Compound	Space group	System	Method	Remark	Result
AgNiZn2	P4/mmm	-	PBEsol	-	direction-averaged resistivity scaling figure of merit (ρ0λ) 7.683 10⁻¹⁶ Ω m²; ab-plane ρ × λ 8.148 10⁻¹⁶ Ω m²; ρ0 × λ (∥ c) 6.894 10⁻¹⁶ Ω m²; ν_VRH 0.366; longitudinal sound velocity vl (polycrystalline) 4.589 km s⁻¹; vt (polycrystal) 2.108 km s⁻¹
Al2WMo	P4mm	-	PBEsol	-	direction-averaged resistivity scaling figure of merit (ρ0λ) 13.59 10⁻¹⁶ Ω m²; ab-plane ρ × λ 11.39 10⁻¹⁶ Ω m²; ρ0 × λ (∥ c) 22.16 10⁻¹⁶ Ω m²; ν_VRH 0.252; longitudinal sound velocity vl (polycrystalline) 6.042 km s⁻¹; vt (polycrystal) 3.480 km s⁻¹
SrMgInZn	R3m	-	PBEsol	-	direction-averaged resistivity scaling figure of merit (ρ0λ) 17.64 10⁻¹⁶ Ω m²; ab-plane ρ × λ 15.84 10⁻¹⁶ Ω m²; ρ0 × λ (∥ c) 22.84 10⁻¹⁶ Ω m²; ν_VRH 0.266; longitudinal sound velocity vl (polycrystalline) 3.677 km s⁻¹; vt (polycrystal) 2.078 km s⁻¹
trigonal IrCu2	P-3m1, #164	-	PBEsol	-	direction-averaged resistivity scaling figure of merit (ρ0λ) 7.937 10⁻¹⁶ Ω m²; ab-plane ρ × λ 7.497 10⁻¹⁶ Ω m²; ρ0 × λ (∥ c) 8.990 10⁻¹⁶ Ω m²; ν_VRH 0.316; longitudinal sound velocity vl (polycrystalline) 5.070 km s⁻¹; vt (polycrystal) 2.627 km s⁻¹
tetragonal Cu2NiSn	P4/mmm, #123	-	PBEsol	-	direction-averaged resistivity scaling figure of merit (ρ0λ) 7.725 10⁻¹⁶ Ω m²; ab-plane ρ × λ 7.370 10⁻¹⁶ Ω m²; ρ0 × λ (∥ c) 8.550 10⁻¹⁶ Ω m²; ν_VRH 0.341; longitudinal sound velocity vl (polycrystalline) 4.866 km s⁻¹; vt (polycrystal) 2.393 km s⁻¹
cubic MoAu2	Fd-3m, #227	-	r²SCAN	doubtful: two programs disagree under PBEsol	direction-averaged resistivity scaling figure of merit (ρ0λ) 9.982 10⁻¹⁶ Ω m²
rhombohedral SrY2P	R-3m, #166	-	PBEsol	-	direction-averaged resistivity scaling figure of merit (ρ0λ) 22.14 10⁻¹⁶ Ω m²; ab-plane ρ × λ 17.75 10⁻¹⁶ Ω m²; ρ0 × λ (∥ c) 43.86 10⁻¹⁶ Ω m²; ν_VRH 0.296; longitudinal sound velocity vl (polycrystalline) 3.719 km s⁻¹; vt (polycrystal) 2.001 km s⁻¹
tetragonal Y2TiInN	P4/mmm, #123	on the lattice of Y2HfInN	PBEsol	-	direction-averaged resistivity scaling figure of merit (ρ0λ) 19.45 10⁻¹⁶ Ω m²; ab-plane ρ × λ 20.80 10⁻¹⁶ Ω m²; ρ0 × λ (∥ c) 17.22 10⁻¹⁶ Ω m²
cubic RbSrMg4	F-43m, #216	-	PBEsol	-	direction-averaged resistivity scaling figure of merit (ρ0λ) 16.88 10⁻¹⁶ Ω m²; ν_VRH 0.267; longitudinal sound velocity vl (polycrystalline) 3.997 km s⁻¹; vt (polycrystal) 2.253 km s⁻¹; Debye temperature from elastic constants 233.6 K
BaPdAgGa	R3m	-	PBEsol	-	direction-averaged resistivity scaling figure of merit (ρ0λ) 14.15 10⁻¹⁶ Ω m²; ab-plane ρ × λ 10.81 10⁻¹⁶ Ω m²; ρ0 × λ (∥ c) 37.01 10⁻¹⁶ Ω m²; ν_VRH 0.336; longitudinal sound velocity vl (polycrystalline) 3.337 km s⁻¹; vt (polycrystal) 1.658 km s⁻¹
hexagonal BaAu	P63/mmc, #194	-	PBEsol	-	direction-averaged resistivity scaling figure of merit (ρ0λ) 20.07 10⁻¹⁶ Ω m²; ρ0 × λ (∥ c) 12.50 10⁻¹⁶ Ω m²; ν_VRH 0.328; longitudinal sound velocity vl (polycrystalline) 2.686 km s⁻¹; vt (polycrystal) 1.359 km s⁻¹; Debye temperature from elastic constants 141.1 K
tetragonal HfZrInGa	P4mm, #99	-	PBEsol	-	direction-averaged resistivity scaling figure of merit (ρ0λ) 12.04 10⁻¹⁶ Ω m²; ab-plane ρ × λ 9.080 10⁻¹⁶ Ω m²; ρ0 × λ (∥ c) 34.66 10⁻¹⁶ Ω m²; ν_VRH 0.286; longitudinal sound velocity vl (polycrystalline) 4.388 km s⁻¹; vt (polycrystal) 2.400 km s⁻¹
tetragonal YRhAu2	I4/mmm, #139	-	PBEsol	-	direction-averaged resistivity scaling figure of merit (ρ0λ) 26.42 10⁻¹⁶ Ω m²; ab-plane ρ × λ 31.18 10⁻¹⁶ Ω m²; ρ0 × λ (∥ c) 20.24 10⁻¹⁶ Ω m²; ν_VRH 0.330; longitudinal sound velocity vl (polycrystalline) 4.072 km s⁻¹; vt (polycrystal) 2.050 km s⁻¹
MgSc2Cd	P4/mmm	-	PBEsol	-	direction-averaged resistivity scaling figure of merit (ρ0λ) 14.06 10⁻¹⁶ Ω m²; ab-plane ρ × λ 17.95 10⁻¹⁶ Ω m²; ρ0 × λ (∥ c) 9.808 10⁻¹⁶ Ω m²; ν_VRH 0.273; longitudinal sound velocity vl (polycrystalline) 4.965 km s⁻¹; vt (polycrystal) 2.774 km s⁻¹
rhombohedral CaScSe2	R-3m, #166	-	PBEsol	-	direction-averaged resistivity scaling figure of merit (ρ0λ) 16.71 10⁻¹⁶ Ω m²; ab-plane ρ × λ 14.51 10⁻¹⁶ Ω m²; ρ0 × λ (∥ c) 23.95 10⁻¹⁶ Ω m²; ν_VRH 0.236; longitudinal sound velocity vl (polycrystalline) 5.300 km s⁻¹; vt (polycrystal) 3.117 km s⁻¹
rhombohedral LaRhNiZn	R3m, #160	-	PBEsol	-	direction-averaged resistivity scaling figure of merit (ρ0λ) 12.89 10⁻¹⁶ Ω m²; ab-plane ρ × λ 10.93 10⁻¹⁶ Ω m²; ρ0 × λ (∥ c) 20.10 10⁻¹⁶ Ω m²; ν_VRH 0.309; longitudinal sound velocity vl (polycrystalline) 3.747 km s⁻¹; vt (polycrystal) 1.968 km s⁻¹